First-principles data

We ran spin-polarised G₀W₀@HSE06 on Ba2MnO5Ti (Ima2) (start: HSE06) and found that its onset of empty d states above E_C in HSE06-based G0W0 is 0.19 eV.

We ran a photodiode's simulation (drift-diffusion, with HSE06's gap and AMSET on r2SCAN's bands) on orthorhombic Ba2SiO4 (Pnma) and found that its photodetector bandwidth is 0.12 GHz, its product of 3 dB bandwidth and QE is 0.02 GHz, its J_sat is 54.7 A/cm² and its quantum efficiency under 193 nm illumination is 13 %.

When M'-yttrium tantalate (P2/c) is calculated with AMSET without the carriers' screening of phonons (r2SCAN's bands fitted to HSE06's, with spin-orbit coupling), the fraction of hole scattering due to polar phonons in the pure crystal at 600 K is 99 %, the p-type power factor anisotropy at 600 K (AMSET, best-axis peak over worst-axis value at the same doping) is 1.5, the (S²σ)_max for hole doping along the highest-PF axis (AMSET, T = 600 K) is 2.8 μW/(cm K²), the p-type conductivity at p = 10¹⁹ cm⁻³ and 600 K (AMSET) is 2 S/cm and the hole drift mobility μ computed using AMSET at a carrier density of 10¹⁹ cm⁻³ and 600 K is 1 cm2/V·s.

When Mn5O8 (C2/m) is calculated with r2SCAN, with HSE06's ε∞, the static dielectric constant is 14.9.

When AgF6Sn (P-1) is calculated with DFT-PBEsol, the B_0 is 15 GPa.

We ran DFT-HSE06 on Ca10InNb5O24 (P1) and found that its theoretical density is 4.45 g cm⁻³ and its energy above the lowest-energy combination of other phases is 13 meV/atom.

We ran the bands' velocities (r2SCAN, with PBEsol's spin-orbit correction) on HfZr (P-6m2) and found that its Drude plasma frequency calculated with r2SCAN is 3.83 eV.

We ran r2SCAN+rVV10 on Sc3S4 (C2/m) and found that its cell volume per atom is 19.6 Å³/atom.

We ran DFT-HSE06 on GaO3Sc (C2/m) and found that its cell volume per atom is 11.8 Å³/atom.

When Ga2HgSe3 (Pmma) is calculated with DFT-r2SCAN, the theoretical density is 5.91 g cm⁻³, the energy above the lowest-energy combination of other phases is 153 meV/atom and the E_coh is 2.72 eV atom⁻¹.

We ran DFT-r2SCAN on the (2-11) surface of CuNi3O6 (P-1) and found that its ionization potential is 6.30 eV.

When BiInSe (Pnma) is calculated with r2SCAN+rVV10, the cell volume per atom is 30.6 Å³/atom.

When orthorhombic dicalcium silicide (Pnma) is calculated with r2SCAN+rVV10, the calculated Kane energy E_P of the lowest direct interband transition is 0.00 eV.

We ran Boltzmann equation in r2SCAN+rVV10 on alpha-SnSe (Pnma) and found that its fraction of the phonon thermal conductivity carried by interband tunneling at 300 K (r2SCAN BTE) is 4.00 %, its κ_lat anisotropy (most conductive over least conductive direction) at T = 300 K in r2SCAN with a dispersion correction is 3.07, its worst-direction phonon thermal conductivity k_ph at 300 K (Boltzmann transport, r2SCAN) is 0.93 W m-1 K-1, its mean relative phonon linewidth at 300 K (dispersion-corrected r2SCAN) is 1.8 % and its orientation-averaged phonon thermal conductivity at 300 K from r²SCAN Boltzmann transport calculations is 1.74 W m-1 K-1. Experiment gives it a thermal conductivity of 0.65 W/(m K) (polycrystal, 300 K, total).

When Cl6CrIn (C2) is calculated with DFT-r2SCAN, the net magnetic moment μ is 0.00 μB per atom.

When CsNO2 (cesium nitrite) (P3_121) is calculated with DFT-HSE06, the calculated smallest direct band-gap energy E_g,dir is 4.39 eV.